Simulation summary

Q: What does PBEsol give for an isolated Ru adatom on Ru(0001) with 0.25 ML I (remark: not checked against measurements; functionals disagree on its spin; the added element's arrangement is assumed)?
A: The surface migration energy by the hopping mechanism, easiest direction is 0.426 eV.